Computed values

formula & symmetry & functional & E$_{form}$ [eV atom⁻¹] \\
\hline
PdRhBaAs$_{2}$ & I-4m2, #119 & r²SCAN & -0.83 \\
AlMoF6 & Fm-3m & GGA-PBE & -2.85 \\
sinhalite (AlMgBO$_{4}$) & - & PBE0 & -2.91 \\
Ti$_{2}$CeTe$_{6}$ & R-3, #148 & r²SCAN & -0.94 \\
NpF$_{5}$ & I4/m, #87 & r²SCAN & -3.58 \\
EuSiO3 & Pm-3m & GGA-PBE & -2.64 \\
In$_{5}$Mg & P-3m1, #164 & r²SCAN & -0.04 \\
Al$_{2}$Mg$_{2}$SbN$_{5}$ & P1, #1 & r2SCAN+rVV10 & -1.00 \\
BeCu$_{2}$SiTe$_{4}$ & I-42m, #121 & r2SCANh & -0.23 \\
Co$_{3}$LiNaS$_{4}$ & P3m1, #156 & r2SCAN+rVV10 & -0.76 \\
full-Heusler MnRh$_{2}$Ge & - & GGA-PBE & -0.41 \\
TcTiS$_{2}$Br$_{2}$ & Imm2, #44 & r²SCAN & -1.15 \\